Calculated properties

| Compound | Symmetry | System | Method | Average lattice thermal conductivity at 600 K from the Boltzmann transport equation (HSE06) [W/(m·K)] | Smallest eigenvalue of κ_lat (HSE06, phonon BTE, T = 600 K) [W/(m·K)] | κL anisotropy (max/min) at 600 K from the HSE06 phonon BTE | Phonon ⟨Γ/ω⟩ at 600 K (HSE06, BTE) [%] | off-diagonal share of the lattice thermal conductivity at 600 K in an HSE06 BTE calculation [%] |
|---|---|---|---|---|---|---|---|---|
| rock-salt SrO | Fm-3m | temperature: 600 | Boltzmann equation in the hybrid HSE06 | 5.21 | 5.21 | 1.00 | 7.17 | 3.58 |